AgCd2AlTe4 [I-42m], Te vacancy / DD-RSH-CAM (remark: further charges may be stable) / transition level above valence band (+2/0) 0.83 eV / transition level below conduction band (+2/0) 1.40 eV / transition level above valence band (0/-2) 1.79 eV / transition level below conduction band (0/-2) 0.44 eV
Sc4C3 [I-43d], Hf on Sc's site / r²SCAN with HSE06 band edges (remark: further charges may be stable) / transition level above valence band (+1/0) 1.01 eV / transition level below conduction band (+1/0) 0.00 eV